{"formula": "monoclinic Ge2 Si1(001)", "sg": "P2/m", "case": "9.7 Å thick hydrogen-passivated film", "xc": "HSE12s", "calculated minimum vertical band gap [eV]": 1.609}